Simulation summary

| compound | system | method | reactant Mn-C distance to the leaving group [Å] | total Wiberg-Mayer bond order to the leaving ligand | relaxed bond stiffness (inverse compliance) of the bond being cleaved [N/m] | sum of Bader atomic charges over the leaving ligand in the reactant [e] | vertical electronic dissociation energy (unrelaxed fragments) [kJ mol⁻¹] |
|---|---|---|---|---|---|---|---|
| gas-phase reaction MnCp(vtms)(CO)2 → MnCp(vtms)(CO) + CO | vtms: vinyltrimethylsilane | PBE0-D3(BJ) | 1.763 | 1.02 | 348 | -0.26 | 215 |
| the gas-phase reaction MnCp(CO)2(CNMe) → MnCp(CO)2 + CNMe | CNMe: methyl isocyanide | PBE0-D3(BJ) | 1.827 | 0.85 | 278 | -0.08 | 243 |